double perovskite Ba2CdWO6 in Fm-3m, neutral Vac_O, 30-atom cell, μ_i = μ_i(pure element)
functional: r2SCAN
formation energy: 4.6 eV

Ti3Sn6S6P2Se10 in P1, two solute atoms near each other
functional: rVV10
closest separation of the P atom pair: 3.875 Å

YPdAl5 in P4/mmm, neutral H interstitial, 28-atom cell, from the pure elements
functional: r2SCAN
formation energy: 0.2 eV

NbRhPtCu in I-4m2, (100)-oriented surface, 5.9 Å thick layer
functional: r2SCAN
DOS near E_F (about ±0.2 eV): 1.061 states/eV per atom

ordered Sn0.25Ge0.75O2 in C2/m, Fe_Ge (site 2 of 2), on 1 of 9 sublattice sites
functional: HSE06
remark: doubtful: two programs disagree under PBEsol
ΔE_sub: 1.8 eV

Pb3SeTe2 in Pmmn, (010) surface, 9.5 Å film
functional: HSE06
computed energy band gap: 1.2 eV

TiPd4 in I4/m, (001)-oriented surface, 5.8 Å thick layer
functional: r2SCAN+SOC
surface energy σ: 1.8 J/m^2

Hf4CuGa in P4/mcc, (101)-oriented surface, 8.1 Å thick layer
functional: HSE06
work function φ: 3.7 eV